First-principles data

Crystal & System & Functional & Remark & Standard reduction potential E° versus the standard hydrogen electrode [V] \\
\hline
aqueous half-reaction [VO2Cl(OH)]⁻ + H2O + H⁺ + e⁻ ⇌ [VOCl(OH)2(H2O)]⁻ & - & ωB97M-V/SMD//B3LYP-D4 with no outer waters & this method missed its lab check; the method's mean absolute error on like measurements is 0.49 V & 0.58 \\
aqueous half-reaction [Cu(C2F3O2)(H2O)5]⁺ + e⁻ ⇌ [Cu(C2F3O2)(H2O)3] + 2 H2O & ligand, in any protonation state: trifluoroacetate & ωB97M-V/SMD//B3LYP-D4 with no outer waters and a literature proton hydration energy & this method missed its lab check; the method's mean absolute error on like measurements is 0.49 V & 0.52 \\
aqueous half-reaction [VOF3(OH)(H2O)]⁻ + H⁺ + e⁻ ⇌ [VOF3(H2O)]⁻ + H2O & - & r2SCAN-D4/SMD//B3LYP-D4 with 12 explicit outer waters & the method's mean absolute error on like measurements is 0.30 V & 0.63 \\
aqueous half-reaction [MoF5(H2O)] + e⁻ ⇌ [MoF5(H2O)]⁻ & - & PBE0-D3(BJ)/SMD//B3LYP-D4 with 12 explicit outer waters & the method's mean absolute error on like measurements is 0.19 V & 0.97 \\
aqueous half-reaction [Cu(CH2N5)(H2O)5]⁺ + e⁻ ⇌ [Cu(CH2N5)(H2O)] + 4 H2O & ligand, in any protonation state: 5-aminotetrazolate & ωB97M-V/SMD//B3LYP-D4 with no outer waters and a literature proton hydration energy & this method missed its lab check; the method's mean absolute error on like measurements is 0.49 V & 0.82 \\
aqueous half-reaction [Cu(C5H7O2)(H2O)4]⁺ + e⁻ ⇌ [Cu(C5H7O2)(H2O)] + 3 H2O & ligand, in any protonation state: acetylacetonate & PBE0-D3(BJ)/SMD//B3LYP-D4 with no outer waters and a literature proton hydration energy & the same calculation in ωB97M-V/SMD missed its lab check; the method's mean absolute error on like measurements is 0.38 V & 0.01 \\
aqueous half-reaction [MoOF3(H2O)2] + e⁻ ⇌ [MoF3(OH)2(H2O)]⁻ & - & ωB97M-V/SMD//B3LYP-D4 with no outer waters and a literature proton hydration energy & this method missed its lab check; the method's mean absolute error on like measurements is 0.49 V & -0.28 \\
the aqueous half-reaction [Sb(OH)5(H2O)] + 2 H⁺ + 2 e⁻ ⇌ [Sb(OH)3] + 3 H2O & - & PBE0-D3(BJ)/SMD//B3LYP-D4 with 12 explicit outer waters & the method's mean absolute error on like measurements is 0.19 V & 0.64 \\
aqueous half-reaction [Fe(OH)(H2O)5]²⁺ + e⁻ ⇌ [Fe(OH)(H2O)5]⁺ & - & PBE0-D3(BJ)/SMD//B3LYP-D4 with no outer waters and a literature proton hydration energy & the same calculation in ωB97M-V/SMD missed its lab check; the method's mean absolute error on like measurements is 0.38 V & 0.75 \\
aqueous [Fe(C$_3$H$_2$O$_4$)(H$_2$O)$_4$]⁺/[Fe(C$_3$H$_2$O$_4$)(H$_2$O)$_4$] redox couple & ligand, in any protonation state: malonate & ωB97M-V/SMD//B3LYP-D4 with 12 explicit outer waters & the method's mean absolute error on like measurements is 0.19 V & 0.60 \\
aqueous half-reaction [Cu(C2H4N4)(H2O)5]²⁺ + e⁻ ⇌ [Cu(C2H4N4)(H2O)2]⁺ + 3 H2O & ligand, in any protonation state: 3-amino-1,2,4-triazole & r2SCAN-D4/SMD//B3LYP-D4 with no outer waters and a literature proton hydration energy & the same calculation in ωB97M-V/SMD missed its lab check; the method's mean absolute error on like measurements is 0.26 V & 0.47 \\
aqueous half-reaction [Fe(CH3N5)(OH)(H2O)4]²⁺ + e⁻ ⇌ [Fe(CH2N5)(H2O)5]⁺ & ligand, in any protonation state: 5-aminotetrazolate & ωB97M-V/SMD//B3LYP-D4 with 12 explicit outer waters & the method's mean absolute error on like measurements is 0.19 V & 0.87 \\
the aqueous half-reaction [Mn(OH)(H2O)5]²⁺ + H⁺ + e⁻ ⇌ [Mn(H2O)6]²⁺ & - & LC-ωPBE-D3(BJ)/SMD//B3LYP-D4 with no outer waters & the same calculation in ωB97M-V/SMD missed its lab check; the method's mean absolute error on like measurements is 0.44 V & 1.76 \\
the aqueous half-reaction [TiO(OH)3]⁻ + 2 H2O + H⁺ + e⁻ ⇌ [Ti(OH)4(H2O)2]⁻ & - & r2SCAN-D4/SMD//B3LYP-D4 with 12 explicit outer waters & the method's mean absolute error on like measurements is 0.30 V & -1.00 \\
aqueous half-reaction [Pt(OH)2(H2O)4]²⁺ + 2 H⁺ + 2 e⁻ ⇌ [Pt(H2O)4]²⁺ + 2 H2O & - & LC-ωPBE-D3(BJ)/SMD//B3LYP-D4 with no outer waters & the same calculation in ωB97M-V/SMD missed its lab check; the method's mean absolute error on like measurements is 0.44 V & 1.25 \\
aqueous half-reaction [Cr(OH)2(H2O)4]⁺ + H⁺ + e⁻ ⇌ [Cr(OH)(H2O)4]⁺ + H2O & - & PBE0-D3(BJ)/SMD//B3LYP-D4 with no outer waters & the same calculation in ωB97M-V/SMD missed its lab check; the method's mean absolute error on like measurements is 0.38 V & -0.09 \\
aqueous half-reaction [Ce(C2H5NO2)(OH)(H2O)5]³⁺ + H2O + e⁻ ⇌ [Ce(C2H4NO2)(H2O)7]²⁺ & ligand, in any protonation state: glycinate & ωB97M-V/SMD//B3LYP-D4 with no outer waters and a literature proton hydration energy & this method missed its lab check; the method's mean absolute error on like measurements is 0.49 V & 1.80 \\
aqueous half-reaction [Fe(NH3)2(H2O)4]³⁺ + e⁻ ⇌ [Fe(NH3)2(H2O)4]²⁺ & - & LC-ωPBE-D3(BJ)/SMD//B3LYP-D4 with no outer waters and a literature proton hydration energy & the same calculation in ωB97M-V/SMD missed its lab check; the method's mean absolute error on like measurements is 0.44 V & 1.60 \\
aqueous half-reaction [Fe(NH3)5(H2O)]³⁺ + e⁻ ⇌ [Fe(NH3)5(H2O)]²⁺ & - & ωB97M-V/SMD//B3LYP-D4 with no outer waters and a literature proton hydration energy & this method missed its lab check; the method's mean absolute error on like measurements is 0.49 V & 1.27 \\
aqueous [NiF$_2$(H$_2$O)$_4$]⁺/[NiF$_2$(H$_2$O)$_4$] redox couple & - & ωB97M-V/SMD//B3LYP-D4 with no outer waters and a literature proton hydration energy & this method missed its lab check; the method's mean absolute error on like measurements is 0.49 V & 2.55 \\
aqueous one-electron redox couple [Ru(OH)$_3$(H$_2$O)$_3$]⁺, H⁺/[Ru(OH)$_2$(H$_2$O)$_4$]⁺ & - & ωB97M-V/SMD//B3LYP-D4 with no outer waters & this method missed its lab check; the method's mean absolute error on like measurements is 0.49 V & 1.13 \\
aqueous half-reaction [Cu(C4H5NO4)(H2O)3] + e⁻ ⇌ [Cu(C4H5NO4)(H2O)]⁻ + 2 H2O & ligand, in any protonation state: iminodiacetate & r2SCAN-D4/SMD//B3LYP-D4 with 12 explicit outer waters & the method's mean absolute error on like measurements is 0.30 V & -0.49 \\
the aqueous half-reaction [Co(C6H5O7)(H2O)3] + e⁻ ⇌ [Co(C6H5O7)(H2O)3]⁻ & ligand, in any protonation state: citrate & ωB97M-V/SMD//B3LYP-D4 with 12 explicit outer waters & the method's mean absolute error on like measurements is 0.19 V & 1.20 \\
the aqueous half-reaction [Ru(OH)4(H2O)2] + H⁺ + e⁻ ⇌ [Ru(OH)3(H2O)3] & - & ωB97M-V/C-PCM//B3LYP-D4 with no outer waters & the same calculation in ωB97M-V/SMD missed its lab check & 0.68 \\